DFT results

ordered BaCuP0.5Sb0.25As0.25 (Imm2) / DFT (PBEsol) / mass density: 5.987 g/cm3 / avg. NN distance rNN: 2.736 Å / length of lattice vector a: 4.275 Å / b-axis lattice constant: 18.54 Å / cell parameter along the c axis: 7.435 Å / average nearest-neighbor distance around As (CN = 3): 2.404 Å
Zr2Pd2InBi (I-42d) / HSE06 hybrid DFT / mass density: 9.107 g/cm3 / avg. NN distance rNN: 2.742 Å / length of lattice vector a: 6.392 Å / cell parameter along the c axis: 12.84 Å / average nearest-neighbor distance around Bi (CN = 4): 2.777 Å
Ta3Mn3Co3AlGa2 (Imm2) / r2SCAN meta-GGA / mass density: 11.36 g/cm3 / avg. NN distance rNN: 2.546 Å / length of lattice vector a: 4.168 Å / b-axis lattice constant: 12.51 Å / cell parameter along the c axis: 5.896 Å / average nearest-neighbor distance around Ga (CN = 8): 2.557 Å
ordered ScRu2Ga0.5Al0.25In0.25 (I4/mmm) / r2SCAN meta-GGA / mass density: 8.640 g/cm3 / avg. NN distance rNN: 2.678 Å / length of lattice vector a: 6.248 Å / cell parameter along the c axis: 12.50 Å / average nearest-neighbor distance around Al (CN = 8): 2.653 Å / average nearest-neighbor distance around In (CN = 8): 2.807 Å
Pt3TeSe3S2 (Cm) / r²SCAN+D3(BJ) / mass density: 8.840 g/cm3 / avg. NN distance rNN: 2.463 Å / length of lattice vector a: 12.36 Å / b-axis lattice constant: 3.719 Å / cell parameter along the c axis: 8.392 Å / β angle of the conventional unit cell: 98.98 °
InAl4As4Sb (Imm2) / r2SCAN meta-GGA / mass density: 4.263 g/cm3 / avg. NN distance rNN: 2.509 Å / average nearest-neighbor distance around In (CN = 4): 2.688 Å
Sn6PbGeSi4 (C222) / r2SCAN meta-GGA / mass density: 5.258 g/cm3 / avg. NN distance rNN: 2.641 Å / length of lattice vector a: 6.143 Å / b-axis lattice constant: 18.48 Å / cell parameter along the c axis: 6.146 Å / average nearest-neighbor distance around Ge (CN = 4): 2.650 Å
LiAg3Cu2P2S8 (C2) / HSE06 hybrid DFT / mass density: 4.064 g/cm3 / avg. NN distance rNN: 2.203 Å / length of lattice vector a: 7.890 Å / b-axis lattice constant: 10.07 Å / cell parameter along the c axis: 7.979 Å / β angle of the conventional unit cell: 90.32 °
Y3MnAl3SiGe (P-6) / DFT (PBEsol) / mass density: 4.922 g/cm3 / avg. NN distance rNN: 2.709 Å / length of lattice vector a: 6.857 Å / cell parameter along the c axis: 4.170 Å / average nearest-neighbor distance around Si (CN = 9): 2.848 Å / average nearest-neighbor distance around Ge (CN = 9): 2.866 Å
Cs2GeF2BrCl3 (Fmm2) / HSE06 hybrid DFT / mass density: 3.384 g/cm3 / avg. NN distance rNN: 2.452 Å / length of lattice vector a: 10.48 Å / b-axis lattice constant: 10.39 Å / cell parameter along the c axis: 10.15 Å / mean nearest-neighbour distance of Cl: 2.301 Å
ordered Ta0.25Nb0.75Pt3 (Fmm2) / r2SCAN meta-GGA / mass density: 18.60 g/cm3 / avg. NN distance rNN: 2.777 Å / length of lattice vector a: 9.177 Å / b-axis lattice constant: 11.14 Å / cell parameter along the c axis: 9.785 Å / average nearest-neighbor distance around Ta (CN = 12): 2.801 Å
SnGe2Si4C3 (Cm) / r2SCAN meta-GGA / mass density: 4.670 g/cm3 / avg. NN distance rNN: 2.045 Å / length of lattice vector a: 19.63 Å / b-axis lattice constant: 3.202 Å / cell parameter along the c axis: 4.792 Å / β angle of the conventional unit cell: 103.3 °